DFT results

Si at the Σ11 (113)[1-10] symmetric tilt grain boundary in fcc Al, one solute atom per 0.93 nm² / r2SCAN (remark: not checked against measurements) / FS segregation energy with the solute in its most stable site on either fracture surface, substitutional site in bulk Al as zero (negative = bound): -0.41 eV